Calculated properties

RbCeAuS3 (Cmcm)
functional: r²SCAN+rVV10
mean electron mass: 39.00 electron masses